First-principles data

ordered Hf1.5Zr0.5Mn in P4/mmm, neutral vacancy on the zirconium sublattice (V_Zr), cell size N_atoms = 24 / r2SCAN / DOS near E_F (about ±0.4 eV) 1.181 states/eV per atom / spin polarization near the Fermi level -33.46 % / largest atomic spin magnetic moment 2.861 μB